Computed values

K2RhS2 (No. 71) by r2SCAN meta-GGA → average volume of potassium atoms by Bader partitioning 20.6 Å^3, average volume of rhodium atoms by Bader partitioning 22.1 Å^3, average volume of sulfur atoms by Bader partitioning 28.6 Å^3
AlNb3(PO4)6 (No. 146) by r2SCAN meta-GGA → effective mass of conduction electrons within the a–b plane 6.9 m_e, c-axis electron effective mass 6.3 m_e
YTiRh2 (P4/mmm) by r2SCAN meta-GGA → 4d-projected local density of states at the Fermi level per eV per yttrium atom 0.65, 3d-projected local density of states at the Fermi level per eV per titanium atom 1.02, 4d-projected local density of states at the Fermi level per eV per rhodium atom 0.37
MgPdRh2O6 (No. 65) by HSE06 hybrid DFT → maximum absolute local magnetic moment on Rh (atomic-sphere integration) 0.48 μB, maximum absolute local magnetic moment on Pd (atomic-sphere integration) 0.19 μB, maximum absolute local magnetic moment on O (atomic-sphere integration) 0.11 μB
Cu3NbTe2Se2 (No. 35) by r2SCAN+rVV10 → average partial charge on copper by Bader partitioning 0.24 e, average partial charge on niobium by Bader partitioning 1.41 e, average partial charge on tellurium by Bader partitioning -0.39 e, average partial charge on selenium by Bader partitioning -0.67 e
Ba2PrNbO6 (No. 148) by r2SCAN meta-GGA → average volume of barium atoms by Bader partitioning 23.6 Å^3, average volume of praseodymium atoms by Bader partitioning 16.6 Å^3, average volume of niobium atoms by Bader partitioning 8.9 Å^3, average volume of oxygen atoms by Bader partitioning 14.6 Å^3
YMg14Co (No. 6) by r2SCAN meta-GGA → nearest-neighbour bond length d(Mg–Co) 2.81 Å, shortest Mg–Mg distance 2.93 Å, nearest-neighbour bond length d(Y–Co) 3.07 Å
ZnNiCoO(PO4)2 (No. 62) by HSE06 hybrid DFT → calculated electronic band gap 1.54 eV
TaGeSi (No. 129) by r2SCAN meta-GGA → Ta 5d orbital occupancy per atom 4.2, DOS-weighted average of E − EF over occupied Ta 5d states -2.31 eV, Ge 4s orbital occupancy per atom 1.4, DOS-weighted average of E − EF over occupied Ge 4s states -8.15 eV, Ge 4p orbital occupancy per atom 2.7, DOS-weighted average of E − EF over occupied Ge 4p states -2.84 eV
LiCmO2 (No. 14) by r2SCAN meta-GGA → lithium electric field gradient (Vzz) 0.126 ×10²¹ V/m², Li quadrupolar asymmetry parameter ηQ 0.87, size of the Li NMR quadrupolar coupling CQ 0.122 MHz, max. NQR freq. (Li) 0.068 MHz
TaCl2F2 (No. 71) by r2SCAN+rVV10 shifted to the HSE06 gap → n (E ∥ a, λ = 589 nm) 2.38, RI at 589 nm (along b) 1.79, refractive index along the c axis at 589 nm 1.91
C13H12Cl2FeN3O3 (No. 2) by r2SCAN+rVV10 → net magnetization 0.00 Bohr magnetons per atom
SrGa2Br6 (No. 146) by HSE06 hybrid DFT → calculated smallest direct band-gap energy Eg,dir 4.22 eV, calculated energy gap including spin-orbit interaction 4.16 eV
Sr3Al3N5 (No. 2) by r2SCAN shifted to the HSE06 gap → long-wavelength index of refraction 2.15, electronic dielectric constant 4.64, refractive index n (λ = 589 nm) 2.23, birefringence in the long-wavelength limit 0.048, refractive-index anisotropy at 589 nm 0.062, Abbe value 20
Hf2FeIr2CuGa2 (P-4m2) by r2SCAN meta-GGA (remark: metallic, and in good metals electrons carry most of the heat) → B/G 3.70, longitudinal speed of sound 4.23 km s⁻¹, transverse wave speed cT 1.89 km s⁻¹, mean sound velocity vm 2.13 km s⁻¹, Debye temperature 256 K, minimum lattice thermal conductivity 0.73 W/m·K
Ba2GdUO6 (No. 225) by r2SCAN+U → calculated smallest direct band-gap energy Eg,dir 2.77 eV, calculated energy gap including spin-orbit interaction 2.53 eV
LaY2Ni2B2N3 (No. 139) by r2SCAN meta-GGA → average volume of lanthanum atoms by Bader partitioning 18.1 Å^3, average volume of yttrium atoms by Bader partitioning 13.6 Å^3, average volume of nickel atoms by Bader partitioning 12.3 Å^3, average volume of boron atoms by Bader partitioning 6.8 Å^3, average volume of nitrogen atoms by Bader partitioning 15.1 Å^3
NiPtRhO6 (No. 163) by r2SCAN+U → Ni atomic magnetic moment μ(Ni) -1.61 μB, Pt atomic magnetic moment μ(Pt) 0.23 μB, Rh atomic magnetic moment μ(Rh) 0.73 μB, O atomic magnetic moment μ(O) 0.23 μB
Janus SnSeS (P3m1) by r2SCAN+rVV10 shifted to the HSE06 gap → long-wavelength index of refraction 2.85, electronic dielectric constant 8.12, refractive index n (λ = 589 nm) 3.27, birefringence in the long-wavelength limit 0.118, refractive-index anisotropy at 589 nm 0.091, photon energy at which the direct absorption coefficient reaches 1 μm⁻¹ 2.21 eV
BaSrMgWO6 (No. 216) by r2SCAN meta-GGA → E_form -3.00 eV per atom
Y8CO4N3 (No. 166) by r2SCAN meta-GGA → imaginary dielectric function ε2 (interband only) at 3 eV 1.9, imaginary dielectric function ε2 (interband only) at 5 eV 2.8
Y2ScIrGa3Ge2 (No. 38) by r2SCAN meta-GGA → Y 4d orbital occupancy per atom 2.2, DOS-weighted average of E − EF over occupied Y 4d states -3.08 eV, Sc 3d orbital occupancy per atom 1.8, DOS-weighted average of E − EF over occupied Sc 3d states -2.40 eV, Ir 5d orbital occupancy per atom 8.0, DOS-weighted average of E − EF over occupied Ir 5d states -3.30 eV
La6Ir3Pd (No. 11) by r2SCAN meta-GGA → calculated energy gap including spin-orbit interaction 0.00 eV
Li7US6 (R3) by r2SCAN meta-GGA → net magnetization 0.00 Bohr magnetons per atom